compound  space group  theory  result
SrMnGeSi  I-4m2  r2SCAN  theoretical density 4.76 g cm⁻³; energy relative to competing phases 66 meV/atom; cohesive energy of the solid 3.85 eV atom⁻¹; density of states at the Fermi level 0.25 per eV per atom
KCrO2  R-3m  r2SCAN+U  net spin moment 0.00 μ_B/atom
CsU₂O₆  Imma  r2SCAN+U  largest local moment 0.90 μB; saturation magnetisation μ_0M_s 0.00 T; lowest energy among non-FM spin configurations, referenced to FM -4 meV per magnetic atom
MgMnNi₄  F-43m  r2SCAN  heat of formation -0.17 eV atom⁻¹
calcium hafnate (CaHfO₃)  Cmcm  r2SCAN  V/N 12.4 Å3/atom
K₈Cu₂Mo₃O₁₆  P1  r2SCAN  heat of formation -1.92 eV atom⁻¹
Cu₂PdCl₄  C2  HSEsol  computed band-gap energy 1.18 eV
Ba₃Bi₂O₆  I4/mmm  G0W0 from HSE06  min. E_g^dir (G0W0, HSE06 start) 2.30 eV; E_g^dir − E_g (HSE06+G0W0) 0.63 eV